Simulation summary

Crystal	Functional	Remark	Minimum energy thermochemically required for the reaction at 0 K [eV]
the gas-phase ion-pair formation e⁻ + Hf(OMe)3 → Hf(OMe)2⁺ + OCH3⁻ + e⁻	B2GP-PLYP-D3(BJ)//ωB97X-D3(BJ)	not checked against measurements	9.53
MnBr2⁺ + O + 2e⁻ channel in electron ionization of gaseous MnOBr2	B2GP-PLYP-D3(BJ)//ωB97X-D3(BJ)	not checked against measurements; spin-contaminated	11.94
gas-phase ion-pair formation e⁻ + ZnEt2(OMe2) → ZnEt(OMe2)⁺ + C2H5⁻ + e⁻	r2SCAN-D4//ωB97X-D3(BJ)	not checked against measurements	8.28
the gas-phase dissociative ionization e⁻ + HfCl3(NH2) → HfCl2(NH2)⁺ + Cl + 2 e⁻	PBE0-D3(BJ)//ωB97X-D3(BJ)	not checked against measurements	12.30